First-principles data

HSE06@PBE gives the CsTlI2 (10-10) surface (P-3m1) (9.0 Å thin film) a computed bandgap energy of 3.73 eV. PBE+rVV10L gives the tetragonal HfO2 (100) surface (8.8 Å thin film) a computed bandgap energy of 3.20 eV. Experiment gives bulk HfO2 (monoclinic, P21/c) a band gap of 5.7 eV.